Ba12Si3O5 (100) surface (space group Ia-3d) by r²SCAN (remark: on the first side of (100), nearest to Ba) -> r2SCAN H2* dissociation barrier 0.04 eV, energy of the H2 dissociation transition state with the r2SCAN functional -0.14 eV
Y8Rh5C12 (201) surface (space group C2/m) by r²SCAN (remark: on the Y side of (201), next to Y) -> r2SCAN H2* dissociation barrier 0.04 eV, final-state energy for H2 dissociation onto adjacent sites (r2SCAN) -1.33 eV, energy of the H2 dissociation transition state with the r2SCAN functional -0.21 eV
ZrTi7N8 (space group Fm-3m), (100) surface by r²SCAN (remark: on the TiN side of (100), next to N and Ti) -> r2SCAN H2* dissociation barrier 0.71 eV, Ea(H2(g) dissociative adsorption, r2SCAN) 0.586 eV, final-state energy for H2 dissociation onto adjacent sites (r2SCAN) 0.42 eV, energy of the H2 dissociation transition state with the r2SCAN functional 0.59 eV
Ba2MoO4 (001) surface (space group I4/mmm) by r²SCAN (remark: on (001), next to Ba and O) -> r2SCAN H2* dissociation barrier 0.17 eV, Ea(H2(g) dissociative adsorption, r2SCAN) 0.068 eV, final-state energy for H2 dissociation onto adjacent sites (r2SCAN) -0.02 eV, energy of the H2 dissociation transition state with the r2SCAN functional 0.07 eV
BaZnOSe (10-10) surface (space group P63mc) by r²SCAN (remark: on (10−10), next to O and Zn) -> r2SCAN H2* dissociation barrier 0.77 eV, Ea(H2(g) dissociative adsorption, r2SCAN) 0.696 eV, final-state energy for H2 dissociation onto adjacent sites (r2SCAN) -0.45 eV, energy of the H2 dissociation transition state with the r2SCAN functional 0.70 eV
LaSnBi (130) surface (space group Cmcm) by r²SCAN (remark: on (130), next to La and Sn) -> r2SCAN H2* dissociation barrier 0.26 eV, Ea(H2(g) dissociative adsorption, r2SCAN) 0.044 eV, final-state energy for H2 dissociation onto adjacent sites (r2SCAN) -0.24 eV, energy of the H2 dissociation transition state with the r2SCAN functional 0.04 eV
ZrCuGe (210) surface (space group Pnma) by r²SCAN (remark: on (210), next to Cu and Zr) -> r2SCAN H2* dissociation barrier 0.40 eV, Ea(H2(g) dissociative adsorption, r2SCAN) 0.037 eV, final-state energy for H2 dissociation onto adjacent sites (r2SCAN) -0.87 eV, energy of the H2 dissociation transition state with the r2SCAN functional 0.04 eV
tetragonal LaVO4 (space group I41/amd), (100) surface by r²SCAN (remark: on (100), next to La and O) -> r2SCAN H2* dissociation barrier 1.76 eV, Ea(H2(g) dissociative adsorption, r2SCAN) 1.655 eV, final-state energy for H2 dissociation onto adjacent sites (r2SCAN) 1.39 eV, energy of the H2 dissociation transition state with the r2SCAN functional 1.66 eV